| Compound | Symmetry | System | Method | Remark | Substitutional energy [eV] |
|---|---|---|---|---|---|
| Pd9Nb2Y | #123 | tungsten dopant on a niobium site, substitution level 1/8 | HSE06 | - | 2.50 |
| InSc2Y3N6 | #5 | strontium dopant on an yttrium site (site 1 of 3), substitution level 1/9 | HSE06 | doubtful: it includes the strain energy of another functional's geometry | 4.92 |
| SnZr2HfSe8 | #164 | vanadium dopant on a tin site, substitution level 1/4 | rMS-RPBEl | doubtful: it includes the strain energy of another functional's geometry | -0.38 |
| CsAlTe2 | C2 | As substituting for Te (4-fold site), 1 in 16 | LDA | doubtful: it includes the strain energy of another functional's geometry | 1.53 |
| L10 NiPt | P4/mmm | Al substituting for Ni, 1 in 16 | r2SCAN+rVV10 | doubtful: it includes the strain energy of another functional's geometry | -2.21 |
| Hf3Zr3VBi2 | P31m | Ta substituting for Zr, 1 in 9 | mBEEF | doubtful: it includes the strain energy of another functional's geometry | 1.48 |
| CdInBr3 | #62 | sulfur dopant on a bromine site (2-fold site), substitution level 1/24 | PBEsol | - | 1.43 |
| Ag5SbS4 | #36 | cadmium dopant on an antimony site, substitution level 1/4 | r2SCAN+SOC | doubtful: it includes the strain energy of another functional's geometry | 0.46 |
| Cu2Ni2Co | #164 | palladium dopant on a cobalt site, substitution level 1/7 | r2SCAN | - | 0.30 |
| Zn2Cd3Mg3S8 | #81 | silver dopant on a magnesium site (site 1 of 2), substitution level 1/6 | vdW-DF2 | - | 3.91 |
| CsZn4P3 | P4/mmm | Ba substituting for Cs, 1 in 4 | optB88-vdW | doubtful: it includes the strain energy of another functional's geometry | -0.62 |
| Na2MgC2O6 | R-3 | Si substituting for C, 1 in 8 | LDA | doubtful: it includes the strain energy of another functional's geometry | -1.86 |
| Sn3HfS2Se6 | #6 | tellurium dopant on a sulfur site (next to 3 Sn), substitution level 1/8 | SOGGA | doubtful: it includes the strain energy of another functional's geometry | 0.57 |
| Ag5PO4Se | P4/nmm | Sb substituting for P, 1 in 4 | LDA | doubtful: it includes the strain energy of another functional's geometry | 5.25 |
| pyrite-type GeN2 | Pa-3 | S substituting for Ge, 1 in 8 | r2SCAN | - | 4.75 |
| stannite ZnCu2GeS4 | - | tin dopant on a sulfur site, substitution level 1/16 | MACE-MPA-0 (machine-learned potential) | - | 1.97 |